Computed values

RuAgO3 [Pmmm], neutral O monovacancy (V_O) (4-fold site), 30-atom supercell, referenced to the pure elements by DFT (PBEsol) => energy of formation 2.47 eV
MnFe3Si4 [R3], Mo-for-Fe substitution (Mo_Fe), sublattice concentration 1/12 by HSE06 hybrid DFT => N(E) within ~0.4 eV of E_F 0.261 states/eV per atom, spin polarisation near the Fermi level -20.26 %, total magnetic moment per cell 28.43 μB, largest atomic spin magnetic moment 2.918 μB
CoCu3In6 [P3m1], neutral Cu self-interstitial (Cu_i), 30-atom supercell by r2SCAN meta-GGA => N(E) within ~0.4 eV of E_F 0.308 states/eV per atom
Sr4SnP [P4/mmm], (101) surface, 13.1 Å film by HSE06 hybrid DFT => N(E) within ~0.2 eV of E_F 0.503 states/eV per atom
RaGa2SiSe6 [P1] by r2SCAN meta-GGA => lattice constant a 6.532 Å, b-axis lattice constant 6.608 Å, unit-cell parameter c 6.747 Å
monoclinic NbTe2, Na-for-Nb substitution (Na_Nb) (site 2 of 2), sublattice concentration 1/9 by r2SCAN+SOC => N(E) within ~0.4 eV of E_F 0.470 states/eV per atom
Ti2PtPdIn2 [P-6m2], Zn-for-In substitution (Zn_In) (next to 3 Pd, 2 Pt and 6 Ti), sublattice concentration 1/12 by r2SCAN+SOC => N(E) within ~0.4 eV of E_F 0.662 states/eV per atom
Zr5AlPb2 [I4/mcm] by MACE-MPA-0 (machine-learned potential) => compression modulus 98 GPa
CaWO4 [I41/amd], F-for-O substitution (F_O), sublattice concentration 1/24 by DFT (PBEsol) => energy of substitution 1.10 eV
Rh3Ga [Pm-3m], (111) surface, 13.1 Å film by r2SCAN+SOC => vacuum work function 4.94 eV
RbO4Br [Pnma], neutral H in an interstitial position (H_i), 48-atom supercell by DD-RSH-CAM => theoretical largest gap near E_F 6.790 eV, theoretical HOMO-LUMO gap 6.790 eV, total magnetic moment per cell 1 μB, largest atomic spin magnetic moment 0.726 μB
HfTiAuCu [P4mm], (110) surface, 11.6 Å film by DFT (PBEsol) => γ_surf 1.84 J/m²
BaRhIn2, (001)-cut slab, thickness of about 8 Å, with substitution of the outermost In by Ga by DFT (PBEsol) => N(E) within ~0.2 eV of E_F 0.401 states/eV per atom
Ni3Cu [P4/mmm], (110)-oriented surface, film 8.7 angstroms in thickness by r2SCAN+rVV10 => N(E) within ~0.2 eV of E_F 1.074 states/eV per atom, spin polarisation near the Fermi level -74.93 %, largest atomic spin magnetic moment 0.870 μB
Ti2WMn3 [P4/mmm], Fe-for-Mn substitution (Fe_Mn) (8-fold site), with 16.7% iron by optB86b-vdW => total magnetic moment per cell 0.000 μB, largest atomic spin magnetic moment 0.000 μB
VSiSb [P4/nmm], neutral antisite Si on the Sb sublattice (Si_Sb), 24-atom supercell, referenced to the pure elements by PET-MAD-S 1.6 (machine-learned potential) => energy of formation 0.07 eV
InGa2P2As [P3m1], C-for-As substitution (C_As) (site 2 of 2), sublattice concentration 1/6 by HSE06 hybrid DFT => theoretical largest gap near E_F 1.446 eV, theoretical HOMO-LUMO gap 0.000 eV
La2Ir2Ga3 [C2/m] by DFT (PBEsol) => cell volume per atom 20.0 Å³/atom
HfNbPt2Ge2 [Pmn21] by AM05 => N(E) within ~0.4 eV of E_F 0.481 states/eV per atom
Ti2SiAsTe2 [P-4m2], sheet, 1 layer by r2SCAN+D3(BJ) => cleavage energy 0.51 J/m²
TaNbCl6Br2 [C2] by r2SCAN+D3(BJ) => ΔH_f -1.51 eV atom⁻¹
Zr2VSe6, sheet by r2SCAN+D3(BJ)-ATM => N(E) within ~0.4 eV of E_F 0.325 states/eV per atom, spin polarisation near the Fermi level 78.07 %, largest atomic spin magnetic moment 1.318 μB
Sc4PdNi3 [R-3m], (10-10)-oriented surface, film 5.2 angstroms in thickness by HSEsol => vacuum work function 3.30 eV
LaCrOSe2 [C2/m] by r2SCAN meta-GGA => lattice constant a 11.83 Å, b-axis lattice constant 3.890 Å, unit-cell parameter c 8.335 Å, volumetric mass density 6.321 g cm⁻³, mean distance to the closest neighbouring atom 2.355 Å, β (conventional cell) 90.16 °